Computed values

- wurtzite GaN, (P$_{N}$ + H$_{i}$) complex, μ$_{tot}$(q = 0) = 1 μB, μ$_{tot}$(q = -1) = 0 μB, q = -1 in a metastable atomic configuration: HSE06 hybrid DFT (remark: one charge is never the lowest (negative U); such barriers missed their lab check, and real ones can be far lower) classical capture barrier from the configuration-coordinate curves (electron capture at charge 0) 0.05 eV, Marcus capture barrier (electron capture at charge 0) 0.03 eV, classical capture barrier from the configuration-coordinate curves (hole capture at charge -1) 1.36 eV, Marcus capture barrier (hole capture at charge -1) 0.30 eV
- interstitial C near the Si(001)/Si$_4$O$_5$N$_2$ interface, 0.7 Å into the Si from interface 2, bonded to 1 H + 3 Si at charge +2, bonded to 3 Si at charge -2: HSE06 hybrid DFT (remark: one site in one model; the defect moves or rebonds away from this site) net spin moment (charge state +1) 1 μB, length of the C atom's shortest bond, to H (charge state +1) 1.089 Å, intrinsic atomic orbital (IAO) charge of the C atom (charge state +1) -0.98 e, largest Hirshfeld spin of one atom, on Si (charge state +1) 0.27 μB
- alpha-Al$_2$O$_3$ (R$\bar{3}$c), (C$_{O}$ + Zn$_{Al}$) complex, charge state +1: r2SCAN meta-GGA Bader charge of Al (one atom 3.2 Å from the defect's centre) 2.52 e, Bader charge of O (one atom 4.7 Å from the defect's centre) -1.68 e, Bader charge of O (one atom 4.8 Å from the defect's centre) -1.68 e, Bader charge of Al (one atom 4.8 Å from the defect's centre) 2.51 e
- sixfold-coordinated site on the α-AlF$_3$ (01$\bar{1}$2) surface, reaction Al* + 3 F* + Hdmae(g) → Al vacancy + AlF2(dmae)(g) + HF(g) (dmae = 2-dimethylaminoethoxide) at a top Al atom (originally bonded to 6 F), lateral cell area of 1.92 nm²: rev-vdW-DF2//r2SCAN+rVV10 (remark: r2SCAN+rVV10 missed its lab check on which materials etch) overall reaction energy per atom removed 4.03 eV
- pristine Cu$_2$O (111) facet, O atom (bonded to C, and to Cu of the surface) of intact adsorbed HCOOH, θ = 0.81 nm⁻²: r2SCAN on r2SCAN+rVV10 geometries (remark: another termination may be more stable; the surface is metastable, as it has a lower form; partly dissociated, with a bond stretched by over 18%; includes a rearrangement of the slab) Bader charge of O (ground state) -1.21 e, Bader charge of O (with the core hole, counting its charge) -0.71 e, adsorbate's gain of Bader electrons with the core hole (which overstates the charge transfer) 0.24
- amorphous In2O3, O atom (bonded to 3 In at 1.99 to 2.13 Å), defect-free, quenched sample 5: LAK on r2SCAN geometries (remark: such values missed their lab check; a learned potential made the glass) quadrupole coupling C_Q of ¹⁷O 3.39 MHz
- wurtzite AlN, (Li$_{Al}$ + Y$_{Al}$) complex, lowest formation energy configuration for each q: DD-r2SCAN (remark: not checked against measurements) relaxation volume (charge -2, Fermi level at the valence band top) 15.9 Å³, relaxation volume (charge -2, Fermi level at the conduction band bottom) 1.9 Å³, slope of the formation energy with tensile biaxial strain in the (001) plane (charge -2, Fermi level at the valence band top) -689 meV/%, slope of the formation energy with tensile strain under uniaxial stress along [100] (charge -2, Fermi level at the valence band top, minimum over orientations) -254 meV/%, slope of the formation energy with tensile strain under uniaxial stress along [100] (charge -2, Fermi level at the valence band top, maximum over orientations) -241 meV/%
- amorphous GaZnO_x (Ga/Zn = 1/5), H atom (neighbours Zn at 1.77 Å (which has 4 O), Zn at 1.78 Å (4 O); nearest O at 2.58 and 2.59 Å) at interstitial H (charge -1; as H on metal; nearest metals Zn at 1.8 Å, Zn at 1.8 Å, Zn at 2.6 Å, Zn at 2.8 Å and Zn at 2.8 Å): LAK on r2SCAN geometries (remark: such values missed their lab check, which had only other elements; a learned potential made the glass; usually not the lowest form at this charge) quadrupole coupling C_Q of ²H 0.053 MHz, field-gradient asymmetry η 0.10
- the reaction CH3C(O)2CHC(C)O* → CH3C(O)2CHCO* + C* on Ir(100): harmonic transition-state theory on RPBE//rev-vdW-DF2 log10 of the forward rate constant in s⁻¹ (200 °C) 3.2, log10 of the forward rate constant in s⁻¹ (300 °C) 5.1, log10 of the forward rate constant in s⁻¹ (400 °C) 6.4, log10 of the backward rate constant in s⁻¹ (300 °C, per site at unit coverages) 1.6
- 2×1 reconstructed Si$_{0.5}$Ge$_{0.5}$(100) surface, each dimer atom bearing one H, with F substituted for H at a density of 0.8 per square nanometre, recoil ejection of SiF from the surface, outward normal recoil of the whole SiF group, 2 Si-Si and 1 Si-Ge bonds to the surface, Si 1.57 Å below the highest atom, 1.22 nm² cell at 0 K: r2SCAN meta-GGA (remark: Bader's method divides the host's own bonds unreliably) Bader charge of the kicked Si (before the kick) 0.84 e, mean Bader charge of the Ge bonded to it (before the kick) 0.09 e, mean Bader charge of the Si bonded to it (before the kick) 0.21 e
- Zr at the coincidence boundary between Mo (110) and 3C-SiC (111) terminated by Si, areal solute density 1/0.84 nm⁻², commensurate 6:5 surface cells, θ = 19.5°, ε(SiC) = 2.3%, 0.2%: r2SCAN meta-GGA (remark: not checked against measurements; an idealized interface, with no sites tried inside the SiC) segregation energy from a substitutional site in bulk Mo (negative if bound) (most stable site) -0.99 eV
- interstitial H near the interface of HfO2 on GaN(0001), 0.1 Å into the GaN from interface 2, the N face, (000-1), of GaN against HfO2, bonded to 1 N at charge +1, bonded to 2 Hf at charge -1: HSE06 hybrid DFT (remark: one site in one model; a metastable level; the H stays a proton, with its electrons on the stack's own atoms; this method missed its lab check) transition level above valence band of GaN (0/-1) 2.00 eV, transition level below conduction band of GaN (0/-1) 1.21 eV, transition level above valence band of amorphous HfO2 (0/-1) 2.69 eV, transition level below conduction band of amorphous HfO2 (0/-1) 2.87 eV
- the gas-phase ligand exchange SiH(CH3)2(N(CH3)2) + AlH3 → SiH2(CH3)(N(CH3)2) + AlH2(CH3): ωB97M-V//ωB97X-D3(BJ) (remark: not checked against measurements) reaction enthalpy at 298 K 3.5 kJ/mol, Gibbs energy of reaction at 100 °C and 1 bar -4.7 kJ/mol, Gibbs energy of reaction at 200 °C and 1 bar -6.5 kJ/mol, Gibbs energy of reaction at 300 °C and 1 bar -8.2 kJ/mol, Gibbs energy of reaction at 400 °C and 1 bar -9.9 kJ/mol
- ZrSiO$_4$ (amorphous), one N2 molecule: r2SCAN+rVV10 (remark: not checked against measurements; a learned potential made the glass; in some cells what the saddle joins is unconfirmed, or the barrier is only a lower bound for its path) barrier to permeation (highest point of the easiest path through the glass, relative to the free gas, median over 5 cells) 2.15 eV, barrier to permeation with zero-point energy (highest point of the easiest path through the glass, relative to the free gas, median over 5 cells) 2.23 eV, barrier to diffusion (highest point of the easiest path through the glass, relative to the lowest site, median over 5 cells) 2.18 eV, barrier to diffusion with zero-point energy (highest point of the easiest path through the glass, relative to the lowest site, median over 5 cells) 2.19 eV
- a shorted capacitor of polar (Pca21) ZrO2 (001) between V-ended VN(111) electrodes, 8 cation planes thick, rock-salt VN strained to fit the film, abrupt single-domain model, polarization counted from cubic fluorite: LDA on r2SCAN+rVV10 geometries (remark: the same calculation in HSE06 missed its lab check; the electrode is strained by up to 5.0%) electron barrier (interface that the polarization points toward) 1.27 eV
- Zn-doped tetragonal (P42/nmc) Hf$_{0.5}$Zr$_{0.5}$O$_2$ with Zn on 3.12% of cation sites and compensating vacancies on 1.56% of O sites, epitaxially strained to the (001) plane of the polar phase at 0% biaxial strain, in its own lowest-energy orientation, single Zr$_{16}$Hf$_{15}$ZnO$_{63}$ SQS: r2SCAN+rVV10 mean bond length of Zn 1.962 Å
- reaction Zr(N(CH3)2)* → Zr(CH3NCH2)* + H* on Al-terminated D023-ZrAl3(110): harmonic transition-state theory on RPBE//rev-vdW-DF2 (remark: the barrier may be too low, as DFT didn't follow the whole path) log10 of the forward rate constant in s⁻¹ (200 °C) 0.3, log10 of the forward rate constant in s⁻¹ (300 °C) 2.3, log10 of the forward rate constant in s⁻¹ (400 °C) 3.7, log10 of the backward rate constant in s⁻¹ (300 °C, per site at unit coverages) 7.9
- Ge-O bond breaking by HF$_2$⁻(aq) in GeO modeled as a Ge(OH)-OGeOH cluster, 1 M etchant, 3 more waters treated explicitly, associative channel: LC-ωPBE-D3(BJ)/SMD//B3LYP-D4 (remark: this method missed its lab check) Gibbs energy of the reactant complex relative to the separated reactants (25 °C) 31.3 kJ/mol, Gibbs energy of the first intermediate relative to the separated reactants (adduct, 25 °C) -15.0 kJ/mol, Gibbs energy of the second transition state relative to the separated reactants (H transfer, 25 °C) -7.7 kJ/mol, Gibbs energy of the second intermediate relative to the separated reactants (adduct, 25 °C) -16.9 kJ/mol, Gibbs energy of the third transition state relative to the separated reactants (2 Ge-O bonds form and Ge-O breaks, 25 °C) 33.7 kJ/mol, Gibbs energy of the product complex relative to the separated reactants (25 °C) -40.4 kJ/mol
- reaction Ni(Cp)* → Ni* + (Cp)* on Ni/Si-terminated NiSi(111) precovered with 10.4 O per nm², simulation cell of 1.16 nm² in the surface plane: harmonic transition-state theory on rev-vdW-DF2 (remark: this method missed its lab check on clean surfaces' barriers; the surface itself rearranges; the layer rearranges into a lower form than its reference; an adsorbed state may be short-lived; the layer has a lower arrangement that the search missed; the saddle has no imaginary mode on a rigid slab; counts from the reactant's rearranged layer; the top may be too high, as its layer is in a higher form than the reactant's; the search may have missed a lower arrangement of the layer; may include a further rebuilding of the surface) log10 of the forward rate constant in s⁻¹ (200 °C) 10.1, log10 of the forward rate constant in s⁻¹ (300 °C) 10.5, log10 of the forward rate constant in s⁻¹ (400 °C) 10.8
- amorphous InZnO_x (In/Zn = 1/2), In atom (bonded to 6 O; 2.79 Å from the defect) at interstitial H (charge -1; as a hydroxyl; nearest metals Zn at 2.5 Å, In at 2.8 Å, Zn at 2.9 Å, Zn at 3.1 Å and In at 3.1 Å): HSE06 on r2SCAN geometries (remark: such values missed their lab check, which had only other elements; a learned potential made the glass; it may ionize in a larger cell; metals trap two of the electrons, and in HSE06 such forms are almost never as stable as charge +1) quadrupole coupling C_Q of ¹¹⁵In -197 MHz
- MoP (P$\bar{6}$m2), Fe solute, chemical potentials bounded by the elemental phases or spontaneous vacancy formation, competing compounds not considered: r2SCAN meta-GGA (remark: this method missed its lab check) equilibrium activation energy of diffusion by Mo vacancies, from its most stable site (Mo-rich) 6.06 eV, equilibrium activation energy of diffusion by Mo vacancies, from its most stable site (P-rich) 4.64 eV
- monoclinic HfO$_2$, (Ca$_{Hf}$ + Ta$_{Hf}$) complex, charge 0, spin 1/2, about C1 symmetry, nucleus: Hf with 7 O at 1.97 to 2.38 Å, 2.11 Å from the atom with the most spin: r2SCAN on HSE06 geometries (remark: this charge is never the stable one) net spin on the atom (in its Voronoi cell) -0.011 electrons
- amorphous mixed oxide of indium, gallium and zinc in the atomic proportions 3:1:2, In atom (with a share of the trapped electrons; neighbours O at 2.17, 2.26, 2.30 and 2.36 Å; nearest metal Zn at 2.75 Å; 2.96 Å from the defect) at interstitial H (charge -1; as a hydroxyl; nearest metals In at 2.5 Å, In at 2.6 Å, Zn at 2.6 Å, Zn at 2.7 Å and Zn at 2.7 Å): r2SCAN meta-GGA (remark: a learned potential made the glass; metals trap two of the electrons, and in HSE06 such forms are almost never as stable as charge +1; includes a lasting rearrangement of the glass) gain of s electrons in the atom's sphere (relative to the same atom without the defect) 0.18
- the L10 TiAl(101) / 2.9 O atoms per nm² / L10 TiAl(101) junction, listed from the bottom up, close-packed rows parallel, the two leads aligned: PBEsol + Landauer transport (remark: the same calculation in r2SCAN missed its lab check on sharp joins of pure metals; an idealized interface; its magnetic state is unsure) specific resistance 1.68 fΩ m², mean electron reflection probability 59.4 %, Landauer conductance per area 0.3534 ×10¹⁵ S/m²